[HSE06 on r²SCAN geometries] InGaZnO4 in a low-density amorphous state at 5.53 g/cm³, In atom (bonded to 5 O; 2.70 Å from the defect) at interstitial H (charge -1; as a hydroxyl; nearest metals Ga at 2.4 Å, In at 2.6 Å, In at 2.7 Å, Ga at 2.7 Å and Ga at 2.9 Å) (remark: such values missed their lab check, which had only other elements; a learned potential made the glass; metals trap two of the electrons, and in HSE06 such forms are almost never as stable as charge +1): C_Q(¹¹⁵In) = 208 MHz